r2SCAN+rVV10 predicts that a neutral Mo vacancy (site 3 of 3) in TaMo3Se6Te2 (space group P1, triclinic) (24-atom host supercell) has a density of states within about 0.4 eV of the Fermi level of 0.457 states/eV per atom.
LDA predicts that Ag8Al3 (space group C2/m) has a density of states within about 0.4 eV of the Fermi level of 0.268 states/eV per atom.
r2SCAN+rVV10 predicts that Al at the In position (next to 3 Cu and 7 Ni) in Ni5Cu3In4 (space group P2/m, monoclinic) (1 of 8 replaced) has a density of states within about 0.4 eV of the Fermi level of 0.492 states/eV per atom.
HSE06 predicts that Sn at the Al position (next to 6 Al and 6 Cr) in HfCrAlC (space group P-6m2, hexagonal) (1 of 8 replaced) has a density of states within about 0.4 eV of the Fermi level of 0.235 states/eV per atom, a spin polarisation near the Fermi level of -4.29 %, a net spin moment of the cell of 17.24 μB and a largest spin moment on one atom of 2.364 μB.